{"compound": "half-Heusler MgPtSb", "space_group": "F-43m", "system": "(110) surface", "method": "r2SCAN meta-GGA", "surface energy [J/m²]": 0.99}